Calculated properties

Calculations on BaNi3Ag2 (P6/mmm, No. 191) (in the BaPt3Ag2 lattice) with TM yield a calculated band gap of 0.0 eV.
Calculations on ordered Sn0.4Ge0.6Se0.4Te0.6 (R3m, No. 160) with PBEsol yield a volume of 26 Å³ per atom.
Calculations on W5Mo (P-3m1, No. 164) with HSE06 yield a calculated band gap of 0.0 eV.
With PBEsol, we obtain for Ba2SrCaS4 (P2/m) (remark: without LO-TO splitting) a highest zone-center phonon frequency of 247 cm⁻¹.
With PBEsol, we obtain for quaternary Heusler CrFeCoGa (remark: doubtful) a formation energy of -0.1 eV per atom.
With HSE06, we obtain for ordered Hg0.4Zn0.6S (R3m, No. 160) a lowest optical phonon at the zone centre (negative if imaginary) of 25.26 cm⁻¹.
Calculations on CsK3GaI5 (P1, No. 1) with PBEsol yield a formation energy of -1.4 eV per atom.
Calculations on Al4P2AsSb (R3m) (at 2 GPa) with r2SCAN (remark: without LO-TO splitting) yield a highest zone-center phonon frequency of 450 cm⁻¹.